Simulation summary

formula	space group	functional	D(E_F) [per eV per atom]
Y₄ScPd₅	P4/mmm	r²SCAN	0.60
Pt₁₂In₃Sb	P4/mmm	r²SCAN	0.55
ordered Zr₀.₅Ti₀.₅Ta	F4̄3m	r²SCAN	1.25
CaCoZn₁₁	C2/m	r²SCAN	0.35